Relaxed structures from a DFT study of interstitial B at the coincidence interface of tetragonal MoSi2(110) with O-terminated α-quartz SiO2(0001)

They can include metastable forms and reference structures, such as a clean host or a free molecule. Learned potentials proposed many of the starting structures, and made any amorphous part.

A periodic cell (BMo47O84Si129), relaxed in r2SCAN with the first 48 atoms held:
261
Lattice="13.5521 0 0 6.7438 11.755 0 -0.2335 0.089 22.9267" pbc="T T T"
Si 16.516 5.208 0.252
Si 14.206 8.975 0.281
Si 16.353 10.419 0.336
Si 7.395 2.476 0.444
Si 11.933 5.32 0.374
Si 7.378 5.059 0.493
Si 9.69 6.48 0.521
Si 7.354 10.395 0.459
Si 11.919 10.469 0.474
Mo 9.691 11.632 0.635
Si 2.939 2.711 0.666
Mo 9.672 3.852 0.741
Mo 14.16 3.919 0.703
Mo 7.372 7.801 0.739
Mo 16.52 7.82 0.676
Mo 18.681 11.581 0.721
Si 5.207 1.284 0.845
Mo 5.17 3.839 0.82
Si 14.221 6.475 0.783
Mo 11.906 7.844 0.814
Mo 14.148 11.671 0.774
Si 9.551 1.259 0.918
Si 5.196 6.381 0.853
Si 9.777 9.135 0.862
Si 18.684 9.075 0.961
Si 13.561 1.619 1.105
Si 11.735 5.017 20.385
Si 16.52 6.663 20.63
Si 7.005 3.799 20.745
Si 12.997 10.16 20.708
Si 10.858 0.272 20.845
Si 2.146 1.629 20.866
O 11.549 3.495 20.899
Si 7.978 8.313 20.953
O 2.802 5.294 21.49
O 13.618 8.91 21.526
O 2.365 0.235 21.636
O 16.378 7.924 21.607
O 7.434 2.557 21.688
O 6.739 5.064 21.739
O 11.591 6.006 21.662
O 17.234 10.795 21.851
O 12.468 11.173 21.883
O 11.331 1.356 22
O 8.478 7.139 22.009
O 7.2 9.367 21.969
O 1.94 2.75 22.056
Si 11.523 3.014 22.494
Si 4.028 0.562 2.944
Mo 1.801 1.883 2.892
Si 8.578 3.203 2.908
Si 13.053 3.306 2.927
Si 6.302 4.479 2.923
Si 10.809 4.501 2.854
Si 15.311 4.527 2.897
Mo 8.557 5.828 2.944
Si 10.825 7.131 2.936
Si 15.352 7.145 2.901
Si 8.52 8.411 2.918
Si 13.061 8.454 2.91
Si 8.552 11.037 2.89
Si 13.07 11.022 2.9
Si 17.55 11.036 2.879
Si 8.532 0.553 3.007
Mo 6.287 1.894 3.018
Mo 10.836 1.87 2.995
Si 4.048 3.228 2.964
Mo 4.037 5.83 3.014
Mo 13.075 5.841 2.963
Si 6.315 7.114 2.967
Si 17.532 8.422 3.009
Mo 6.299 9.727 3.018
Mo 10.788 9.745 3.022
Mo 15.327 9.728 3.013
Si 13.07 0.474 3.069
Si 5.188 1.246 5.194
Si 0.673 1.258 5.217
Si 9.719 1.262 5.208
Si 2.896 2.542 5.194
Si 7.437 2.545 5.228
Si 11.945 2.555 5.222
Mo 14.21 3.849 5.205
Mo 5.165 3.864 5.242
Mo 9.698 3.856 5.215
Si 7.455 5.145 5.175
Si 2.904 5.171 5.238
Si 11.949 5.165 5.208
Si 9.676 6.447 5.171
Si 5.139 6.457 5.187
Si 14.176 6.465 5.173
Mo 7.424 7.768 5.23
Mo 11.937 7.769 5.224
Mo 16.447 7.766 5.24
Si 5.179 9.091 5.204
Si 9.684 9.084 5.198
Si 14.193 9.097 5.189
Si 11.926 10.383 5.228
Si 16.422 10.399 5.192
Mo 9.646 11.706 5.218
Mo 14.178 11.698 5.244
Si 7.412 10.366 5.252
Mo 18.707 11.685 5.253
Si 6.422 6.986 7.344
Si 17.453 8.579 7.339
Si 4.03 0.572 7.434
Si 15.31 7.13 7.446
Si 8.566 0.611 7.473
Si 13.061 0.59 7.494
Mo 1.776 1.901 7.467
Mo 6.305 1.891 7.479
Mo 10.816 1.925 7.47
Si 4.053 3.222 7.474
Si 8.587 3.2 7.513
Si 13.069 3.196 7.541
Si 6.304 4.47 7.497
Si 10.837 4.477 7.534
Si 15.33 4.492 7.514
Mo 8.572 5.781 7.476
Mo 13.096 5.808 7.487
Mo 4.066 5.862 7.518
Si 10.82 7.105 7.451
Si 8.562 8.408 7.483
Si 13.055 8.436 7.479
Mo 6.247 9.67 7.512
Mo 10.783 9.721 7.47
Mo 15.302 9.762 7.49
Si 8.502 11.022 7.493
Si 13.04 11.055 7.514
Si 17.577 11.089 7.524
B 5.198 7.842 8.686
Mo 5.156 3.838 9.631
Mo 16.497 7.815 9.648
Si 5.125 1.238 9.652
Si 9.778 1.283 9.743
Si 14.139 1.274 9.689
Si 2.929 2.436 9.663
Si 7.493 5.086 9.738
Si 2.932 5.19 9.745
Si 9.727 6.433 9.683
Si 14.204 6.478 9.72
Mo 7.44 7.707 9.71
Mo 11.964 7.757 9.664
Mo 9.572 11.657 9.65
Mo 14.138 11.726 9.71
Mo 18.699 11.724 9.682
Si 7.377 2.558 9.766
Mo 14.322 3.827 9.795
Mo 9.74 3.859 9.775
Si 12.062 5.069 9.766
Si 9.718 9.024 9.754
Si 14.214 9.137 9.771
Si 7.359 10.327 9.813
Si 11.84 10.362 9.768
Si 16.43 10.466 9.797
Si 5.07 6.319 10.064
Mo 18.688 9.227 10.434
Mo 11.918 2.489 10.811
Si 6.755 0.548 11.933
O 10.053 3.676 11.939
Si 15.597 3.928 11.892
Si 7.644 6.745 11.916
Si 16.626 8.772 11.902
Si 8.928 11.375 11.919
Si 12.302 7.591 11.988
O 3.498 3.227 12.347
O 5.405 1.29 12.519
O 12.496 2.021 12.621
O 18.215 8.806 12.608
O 8.761 5.875 12.72
O 0.866 0.086 12.751
O 13.599 6.99 12.772
O 9.608 10.228 12.833
O 6.349 6.709 12.949
O 15.714 9.632 12.928
O 15.3 4.931 13.139
Si 9.432 4.45 13.211
O 11.338 8.141 13.172
O 7.641 0.232 13.258
Si 4.5 2.38 13.331
Si 13.388 1.058 13.564
Si 5.549 7.915 13.68
Si 14.351 6.042 13.849
Si 10.467 9.326 13.842
O 8.23 3.631 14.002
Si 15.229 10.786 13.955
O 5.551 3.364 14.062
O 3.509 1.584 14.335
O 10.604 4.833 14.274
O 6.683 8.867 14.335
O 12.398 0.144 14.469
O 14.39 1.905 14.538
O 11.525 10.319 14.55
O 16.517 11.429 14.647
O 13.222 5.292 14.707
O 15.345 6.971 14.726
O 4.472 7.31 14.703
O 9.383 8.604 14.786
Si 6.91 3.53 14.954
O 14.201 10.088 14.98
Si 2.248 1.832 15.339
Si 11.754 5.107 15.37
Si 7.896 8.704 15.412
Si 17.873 11.751 15.457
Si 16.699 7.09 15.612
Si 12.729 10.244 15.634
O 6.716 4.884 15.816
O 6.999 2.259 15.967
O 2.449 3.26 16.039
O 10.878 1.377 16.249
O 11.406 6.467 16.186
O 7.651 7.334 16.188
O 2.281 0.618 16.402
O 11.883 3.842 16.365
O 3.37 5.72 16.422
O 7.864 9.985 16.366
O 12.479 8.926 16.502
O 18.14 10.519 16.478
O 12.666 11.613 16.47
O 16.549 8.374 16.579
Si 7.267 5.95 16.896
Si 6.558 1.196 17.113
Si 2.7 4.425 17.12
Si 11.311 2.595 17.212
Si 11.947 7.586 17.221
Si 8.489 11.136 17.296
O 8.621 5.349 17.537
Si 17.35 9.486 17.452
O 14.818 4.854 17.728
O 7.912 0.766 17.905
O 9.999 3.107 18.01
O 6.107 6.294 17.968
O 13.232 7.009 18.002
O 5.397 1.805 18.066
O 12.475 2.052 18.201
O 3.733 3.885 18.226
O 10.71 8.052 18.164
O 9.712 10.538 18.178
O 7.262 11.641 18.198
O 4.911 8.714 18.347
O 16.251 10.341 18.29
Si 9.353 4.447 18.653
Si 14.17 5.933 18.751
Si 5.561 7.386 19.041
Si 15.335 11.505 18.966
Si 13.246 0.941 19.085
Si 4.537 2.763 19.058
Si 10.349 9.343 19.078
O 10.563 5.313 19.3
O 15.383 6.705 19.469
O 8.22 4.055 19.723
O 13.213 5.127 19.762
O 11.722 9.81 19.777
O 14.136 10.841 19.802
O 9.574 0.62 19.937
O 3.438 1.94 19.924
O 4.434 6.672 19.926
O 6.867 7.811 19.911
O 18.897 11.812 19.91
O 0.76 1.688 20.034
O 5.607 3.504 20.002
O 9.246 8.919 20.188

A periodic cell (BMo47O84Si129), relaxed in r2SCAN with the first 48 atoms held:
261
Lattice="13.5521 0 0 6.7438 11.755 0 -0.2335 0.089 22.9267" pbc="T T T"
Si 16.516 5.208 0.252
Si 14.206 8.975 0.281
Si 16.353 10.419 0.336
Si 7.395 2.476 0.444
Si 11.933 5.32 0.374
Si 7.378 5.059 0.493
Si 9.69 6.48 0.521
Si 7.354 10.395 0.459
Si 11.919 10.469 0.474
Mo 9.691 11.632 0.635
Si 2.939 2.711 0.666
Mo 9.672 3.852 0.741
Mo 14.16 3.919 0.703
Mo 7.372 7.801 0.739
Mo 16.52 7.82 0.676
Mo 18.681 11.581 0.721
Si 5.207 1.284 0.845
Mo 5.17 3.839 0.82
Si 14.221 6.475 0.783
Mo 11.906 7.844 0.814
Mo 14.148 11.671 0.774
Si 9.551 1.259 0.918
Si 5.196 6.381 0.853
Si 9.777 9.135 0.862
Si 18.684 9.075 0.961
Si 13.561 1.619 1.105
Si 11.735 5.017 20.385
Si 16.52 6.663 20.63
Si 7.005 3.799 20.745
Si 12.997 10.16 20.708
Si 10.858 0.272 20.845
Si 2.146 1.629 20.866
O 11.549 3.495 20.899
Si 7.978 8.313 20.953
O 2.802 5.294 21.49
O 13.618 8.91 21.526
O 2.365 0.235 21.636
O 16.378 7.924 21.607
O 7.434 2.557 21.688
O 6.739 5.064 21.739
O 11.591 6.006 21.662
O 17.234 10.795 21.851
O 12.468 11.173 21.883
O 11.331 1.356 22
O 8.478 7.139 22.009
O 7.2 9.367 21.969
O 1.94 2.75 22.056
Si 11.523 3.014 22.494
Si 4.022 0.565 2.942
Mo 1.795 1.888 2.887
Si 8.572 3.208 2.904
Si 13.047 3.309 2.924
Si 6.299 4.485 2.926
Si 10.803 4.505 2.853
Si 15.307 4.532 2.893
Mo 8.552 5.832 2.937
Si 10.817 7.134 2.938
Si 15.352 7.15 2.92
Si 8.51 8.414 2.933
Si 13.056 8.455 2.911
Si 8.546 11.04 2.891
Si 13.062 11.021 2.896
Si 17.546 11.036 2.882
Si 8.525 0.552 2.997
Mo 6.282 1.895 3.009
Mo 10.831 1.872 2.982
Si 4.043 3.233 2.964
Mo 4.035 5.834 3.011
Mo 13.071 5.843 2.961
Si 6.309 7.12 2.976
Si 17.533 8.424 3.018
Mo 6.292 9.73 3.017
Mo 10.78 9.748 3.019
Mo 15.321 9.73 3.003
Si 13.067 0.476 3.069
Si 0.663 1.264 5.217
Si 5.175 1.251 5.182
Si 9.697 1.254 5.167
Si 2.886 2.553 5.194
Si 7.423 2.557 5.214
Si 11.931 2.56 5.214
Mo 5.158 3.866 5.226
Mo 9.685 3.863 5.202
Mo 14.197 3.852 5.198
Si 7.438 5.171 5.187
Si 11.937 5.173 5.202
Si 16.449 5.178 5.223
Si 5.146 6.469 5.21
Si 9.657 6.455 5.174
Si 14.173 6.472 5.182
Mo 7.415 7.775 5.238
Mo 11.928 7.771 5.219
Mo 16.446 7.774 5.247
Si 5.162 9.09 5.239
Si 9.67 9.089 5.202
Si 14.192 9.095 5.185
Si 7.401 10.373 5.249
Si 11.915 10.385 5.219
Si 16.424 10.376 5.201
Mo 9.637 11.719 5.212
Mo 14.164 11.697 5.22
Mo 18.695 11.693 5.243
Si 4.017 0.586 7.427
Si 8.536 0.6 7.421
Mo 10.775 1.911 7.438
Si 10.8 7.12 7.445
Si 15.32 7.15 7.446
Si 13.048 0.619 7.482
Mo 1.754 1.924 7.474
Mo 6.289 1.9 7.457
Si 4.045 3.226 7.465
Si 8.557 3.216 7.484
Si 13.061 3.218 7.509
Si 6.288 4.512 7.474
Si 10.812 4.496 7.513
Si 15.333 4.516 7.5
Mo 4.021 5.836 7.474
Mo 8.552 5.796 7.479
Mo 13.078 5.805 7.487
Si 6.293 7.131 7.496
Si 8.539 8.416 7.49
Si 13.048 8.438 7.47
Si 17.605 8.463 7.536
Mo 6.266 9.725 7.51
Mo 10.779 9.735 7.456
Mo 15.297 9.754 7.474
Si 8.503 11.036 7.495
Si 13.029 11.048 7.482
Si 17.563 11.039 7.487
Si 5.111 1.271 9.643
B 11.226 2.111 9.609
Mo 5.154 3.868 9.611
Mo 18.659 11.71 9.638
Si 9.519 1.186 9.68
Si 14.141 1.278 9.732
Si 2.933 2.454 9.661
Si 7.34 2.585 9.729
Mo 9.759 3.832 9.74
Si 7.465 5.105 9.727
Si 9.729 6.435 9.686
Si 5.156 6.499 9.724
Si 14.209 6.496 9.685
Mo 7.465 7.723 9.73
Mo 11.963 7.77 9.66
Mo 16.442 7.862 9.696
Si 9.723 9.043 9.736
Si 16.386 10.449 9.739
Mo 9.574 11.682 9.651
Mo 14.085 11.727 9.688
Mo 14.338 3.859 9.836
Si 12.025 5.178 9.805
Si 2.998 5.293 9.795
Si 14.175 9.15 9.768
Si 7.356 10.349 9.796
Si 11.812 10.378 9.757
Mo 18.661 9.174 10.205
Mo 12.362 2.906 11.098
Si 6.77 0.535 11.934
Si 2.184 4.022 11.852
Si 7.651 6.751 11.93
Si 16.679 8.738 11.938
Si 8.975 11.361 11.927
O 10.108 3.734 11.958
Si 12.33 7.584 11.976
O 3.56 3.23 12.364
O 18.28 8.804 12.534
O 5.453 1.299 12.552
O 8.781 5.911 12.742
O 13.637 6.977 12.741
O 0.939 0.054 12.812
O 12.703 2.093 12.83
O 9.67 10.188 12.798
O 6.349 6.692 12.948
O 15.804 9.65 12.946
O 15.377 4.962 13.134
O 7.706 0.234 13.229
Si 9.464 4.49 13.223
O 11.388 8.114 13.188
Si 4.555 2.396 13.36
Si 13.497 1.002 13.694
Si 5.565 7.921 13.651
Si 14.39 6.045 13.833
Si 10.489 9.287 13.84
O 8.268 3.66 14.011
Si 15.265 10.791 13.963
O 5.595 3.397 14.081
O 10.63 4.87 14.295
O 6.693 8.857 14.338
O 3.584 1.591 14.378
O 12.424 0.079 14.488
O 11.513 10.29 14.584
O 0.921 1.759 14.746
O 13.259 5.27 14.671
O 15.344 6.988 14.74
O 4.454 7.353 14.661
O 9.383 8.553 14.749
O 16.524 11.434 14.705
O 14.197 10.082 14.939
Si 6.951 3.602 14.967
Si 2.372 1.837 15.438
Si 11.799 5.143 15.367
Si 7.92 8.756 15.407
Si 17.899 11.766 15.482
Si 16.707 7.131 15.607
Si 12.746 10.275 15.634
O 6.772 5.001 15.765
O 7.034 2.369 16.027
O 2.539 3.322 16.018
O 11.487 6.539 16.137
O 10.931 1.434 16.206
O 7.964 10.134 16.229
O 7.659 7.469 16.318
O 11.911 3.908 16.402
O 12.71 11.692 16.389
O 3.397 5.785 16.453
O 18.157 10.572 16.547
O 2.48 0.705 16.584
O 16.56 8.429 16.555
O 12.523 9.007 16.584
Si 7.289 6.02 16.909
Si 6.578 1.246 17.11
Si 2.739 4.47 17.127
Si 11.332 2.633 17.206
Si 11.992 7.625 17.223
Si 8.546 11.181 17.307
O 8.631 5.387 17.543
Si 17.351 9.51 17.472
O 14.839 4.861 17.722
O 7.915 0.782 17.91
O 10.001 3.125 17.989
O 6.103 6.292 17.977
O 13.264 7.023 18
O 5.398 1.813 18.067
O 12.475 2.066 18.206
O 3.753 3.917 18.243
O 10.733 8.032 18.166
O 9.697 10.493 18.206
O 7.267 11.653 18.164
O 16.239 10.344 18.312
O 4.898 8.712 18.36
Si 9.35 4.457 18.647
Si 14.18 5.931 18.748
Si 5.558 7.387 19.047
Si 15.33 11.519 18.975
Si 13.247 0.939 19.073
Si 4.538 2.77 19.062
Si 10.36 9.31 19.09
O 10.558 5.315 19.309
O 15.389 6.704 19.469
O 8.21 4.052 19.707
O 13.21 5.128 19.749
O 11.728 9.796 19.781
O 14.127 10.859 19.806
O 9.57 0.631 19.946
O 3.432 1.945 19.918
O 4.439 6.67 19.938
O 6.868 7.821 19.907
O 18.894 11.812 19.899
O 0.761 1.675 20.032
O 5.603 3.498 20.017
O 9.266 8.888 20.205

A periodic cell (BMo47O84Si129), relaxed in r2SCAN with the first 48 atoms held:
261
Lattice="13.5521 0 0 6.7438 11.755 0 -0.2335 0.089 22.9267" pbc="T T T"
Si 16.516 5.208 0.252
Si 14.206 8.975 0.281
Si 16.353 10.419 0.336
Si 7.395 2.476 0.444
Si 11.933 5.32 0.374
Si 7.378 5.059 0.493
Si 9.69 6.48 0.521
Si 7.354 10.395 0.459
Si 11.919 10.469 0.474
Mo 9.691 11.632 0.635
Si 2.939 2.711 0.666
Mo 9.672 3.852 0.741
Mo 14.16 3.919 0.703
Mo 7.372 7.801 0.739
Mo 16.52 7.82 0.676
Mo 18.681 11.581 0.721
Si 5.207 1.284 0.845
Mo 5.17 3.839 0.82
Si 14.221 6.475 0.783
Mo 11.906 7.844 0.814
Mo 14.148 11.671 0.774
Si 9.551 1.259 0.918
Si 5.196 6.381 0.853
Si 9.777 9.135 0.862
Si 18.684 9.075 0.961
Si 13.561 1.619 1.105
Si 11.735 5.017 20.385
Si 16.52 6.663 20.63
Si 7.005 3.799 20.745
Si 12.997 10.16 20.708
Si 10.858 0.272 20.845
Si 2.146 1.629 20.866
O 11.549 3.495 20.899
Si 7.978 8.313 20.953
O 2.802 5.294 21.49
O 13.618 8.91 21.526
O 2.365 0.235 21.636
O 16.378 7.924 21.607
O 7.434 2.557 21.688
O 6.739 5.064 21.739
O 11.591 6.006 21.662
O 17.234 10.795 21.851
O 12.468 11.173 21.883
O 11.331 1.356 22
O 8.478 7.139 22.009
O 7.2 9.367 21.969
O 1.94 2.75 22.056
Si 11.523 3.014 22.494
Si 4.029 0.565 2.945
Mo 1.799 1.887 2.883
Si 8.574 3.207 2.911
Si 13.046 3.31 2.926
Si 6.303 4.484 2.927
Si 10.805 4.506 2.858
Si 15.308 4.533 2.897
Mo 8.555 5.832 2.937
Si 10.82 7.135 2.944
Si 15.352 7.151 2.923
Si 8.515 8.415 2.936
Si 13.059 8.458 2.919
Si 8.55 11.04 2.891
Si 13.069 11.023 2.907
Si 17.546 11.037 2.889
Si 8.531 0.554 3.01
Mo 6.289 1.893 3.011
Mo 10.833 1.874 2.985
Si 4.047 3.232 2.964
Mo 4.035 5.834 3.009
Mo 13.071 5.846 2.961
Si 6.311 7.119 2.975
Si 17.534 8.424 3.02
Mo 6.295 9.73 3.013
Mo 10.787 9.749 3.021
Mo 15.324 9.731 3.01
Si 13.07 0.475 3.067
Si 5.188 1.249 5.192
Si 0.665 1.264 5.212
Si 9.712 1.262 5.207
Si 2.89 2.554 5.187
Si 7.434 2.555 5.226
Si 11.938 2.565 5.216
Mo 5.165 3.865 5.222
Mo 9.691 3.864 5.204
Mo 14.198 3.852 5.188
Si 7.442 5.169 5.191
Si 11.939 5.175 5.215
Si 16.447 5.175 5.224
Si 5.146 6.467 5.207
Si 9.664 6.457 5.181
Si 14.174 6.473 5.189
Mo 7.419 7.772 5.231
Mo 11.932 7.777 5.226
Mo 16.446 7.775 5.248
Si 5.162 9.088 5.237
Si 9.676 9.09 5.203
Si 14.198 9.096 5.21
Si 7.406 10.371 5.243
Si 11.926 10.388 5.242
Si 16.428 10.379 5.213
Mo 9.645 11.716 5.206
Mo 14.18 11.697 5.241
Mo 18.697 11.696 5.237
Si 4.022 0.6 7.425
Si 8.568 0.614 7.473
Si 13.049 0.614 7.47
Mo 1.759 1.92 7.451
Mo 6.297 1.907 7.463
Mo 10.809 1.93 7.458
Si 4.045 3.222 7.455
Si 8.574 3.219 7.51
Si 13.055 3.211 7.537
Si 6.294 4.507 7.477
Si 10.816 4.489 7.538
Si 15.316 4.506 7.521
Mo 4.023 5.827 7.464
Mo 8.555 5.803 7.475
Mo 13.079 5.809 7.485
Si 6.29 7.124 7.486
Si 10.804 7.121 7.462
Si 15.325 7.13 7.451
Si 8.54 8.418 7.489
Si 13.05 8.445 7.514
Si 17.618 8.46 7.544
Mo 6.272 9.717 7.479
Mo 15.315 9.734 7.502
Mo 10.783 9.753 7.469
Si 8.499 11.037 7.475
Si 13.047 11.053 7.536
Si 17.58 11.053 7.503
Si 2.921 2.473 9.648
Mo 5.151 3.858 9.609
Mo 9.53 11.699 9.633
Si 5.143 1.29 9.673
Si 9.766 1.282 9.723
Si 14.114 1.297 9.679
Si 7.383 2.54 9.745
Si 7.461 5.094 9.716
Si 2.959 5.23 9.74
Si 5.144 6.449 9.728
Si 9.732 6.441 9.693
Si 14.154 6.462 9.746
Mo 7.431 7.723 9.72
Mo 11.942 7.783 9.656
Mo 16.481 7.825 9.714
Si 9.68 9.029 9.732
Si 16.457 10.483 9.738
Mo 14.142 11.741 9.683
Mo 18.697 11.697 9.654
Mo 14.293 3.842 9.799
Mo 9.727 3.855 9.789
Si 12.027 5.116 9.779
Si 14.307 9.036 9.777
Si 7.357 10.343 9.756
Si 11.678 10.506 9.772
Mo 5.163 9.114 10.246
Mo 11.917 2.507 10.798
B 13.016 9.848 11.091
Si 6.519 0.125 11.946
O 10.037 3.67 11.928
Si 15.567 3.93 11.907
Si 7.619 6.718 11.917
Si 8.9 11.401 11.906
Si 12.513 8.075 12.03
Si 16.653 8.694 11.954
O 3.443 3.173 12.365
O 5.248 1.064 12.492
O 18.275 8.809 12.515
O 12.452 2.014 12.602
O 0.81 0.079 12.715
O 8.726 5.843 12.72
O 13.702 7.21 12.777
O 6.322 6.683 12.942
O 9.614 10.312 12.852
O 15.814 9.59 12.996
O 15.284 5.014 13.088
O 7.553 0.083 13.21
Si 9.405 4.425 13.21
O 11.324 8.208 13.156
Si 4.456 2.251 13.295
Si 13.34 1.043 13.546
Si 5.551 7.924 13.644
Si 14.334 6.139 13.801
Si 10.472 9.386 13.846
O 5.56 3.213 13.988
O 8.21 3.592 13.99
Si 15.202 10.735 13.971
O 3.451 1.53 14.339
O 10.56 4.796 14.288
O 6.685 8.869 14.308
O 12.337 0.124 14.43
O 14.339 1.886 14.527
O 13.162 5.368 14.59
O 11.525 10.368 14.583
O 4.434 7.363 14.653
O 16.438 11.482 14.664
O 15.327 6.969 14.774
O 9.38 8.665 14.787
Si 6.883 3.45 14.922
O 14.204 10.021 15.017
Si 2.193 1.783 15.337
Si 11.747 5.103 15.332
Si 7.888 8.666 15.396
Si 17.825 11.75 15.442
Si 16.704 7.068 15.61
Si 12.727 10.213 15.657
O 6.66 4.792 15.813
O 6.986 2.188 15.943
O 2.409 3.195 16.069
O 7.654 7.229 16.052
O 10.889 1.374 16.25
O 11.38 6.419 16.208
O 11.944 3.822 16.307
O 2.203 0.533 16.358
O 3.401 5.659 16.352
O 18.094 10.5 16.44
O 12.434 8.88 16.482
O 7.804 9.869 16.451
O 12.692 11.55 16.544
O 16.571 8.311 16.634
Si 7.239 5.899 16.845
Si 6.564 1.166 17.128
Si 2.705 4.4 17.096
Si 11.345 2.605 17.184
Si 11.925 7.551 17.224
Si 8.453 11.072 17.301
O 8.587 5.322 17.527
Si 17.349 9.474 17.457
O 14.84 4.873 17.714
O 7.929 0.78 17.922
O 6.101 6.328 17.918
O 10.038 3.135 17.983
O 13.225 6.999 18.001
O 5.404 1.794 18.072
O 12.5 2.052 18.182
O 3.741 3.875 18.209
O 10.702 8.026 18.183
O 9.709 10.517 18.168
O 7.256 11.61 18.223
O 16.251 10.334 18.294
O 4.934 8.746 18.361
Si 9.351 4.446 18.643
Si 14.172 5.93 18.746
Si 5.566 7.394 19.026
Si 15.34 11.502 18.97
Si 13.249 0.938 19.081
Si 4.541 2.76 19.054
Si 10.35 9.331 19.079
O 10.551 5.318 19.31
O 15.37 6.706 19.483
O 8.227 4.038 19.722
O 13.211 5.115 19.75
O 11.722 9.806 19.778
O 14.136 10.84 19.803
O 9.572 0.619 19.945
O 3.44 1.943 19.927
O 4.428 6.678 19.904
O 6.872 7.793 19.912
O 18.893 11.821 19.908
O 0.762 1.686 20.032
O 5.607 3.508 19.999
O 9.246 8.925 20.196
